Calculated properties

- fluorinated m-HfO2(-111) with 18.3 F/nm², reaction Hf* + 4 F* + 2 SiCl4(g) → Hf vacancy + HfF2Cl2(g) + 2 SiFCl3(g) at a top Hf atom (originally bonded to 6 F; already out on the surface, 6.3 Å from its lattice site), reconstructed surface, 1.31 nm² cell: rev-vdW-DF2//r²SCAN+rVV10 (remark: r2SCAN+rVV10 missed its lab check on which materials etch; the surface has many rebuilt forms, and lower ones may exist; the surface is metastable, as it has a lower form) overall reaction energy per atom removed 1.48 eV
- GaF3 (bulk) [R-3c], etch reaction GaF3(s) + 2 PEt3(g) → GaF3(PEt3)2(g): r²SCAN+rVV10 overall reaction energy per atom removed 0.10 eV